DFT results

| Crystal | Symmetry | Case | Functional | Remark | Carbon-13 contact hyperfine coupling [MHz] | Dipolar ¹³C hyperfine coupling constant T (A∥ = a_iso + 2T) [MHz] |
|---|---|---|---|---|---|---|
| 4H-silicon carbide | #186 | Be-Ga pair (BeSi–GaSi), 4H polytype, charge 0, spin 1/2, on the hexagonal site of Si and the hexagonal site of Si, about C1 symmetry, nucleus: C with 1 Be at 1.83 Å, 2 Si at 1.84 to 1.86 Å and 1 Ga at 2.09 Å, 3.1 Å from the atom with the most spin | r²SCAN on HSE06 geometries | not fully relaxed; probably depends on the cell's size; in a test radical the isotropic part was over 25% off the all-electron value | 11.5 | 6.77 |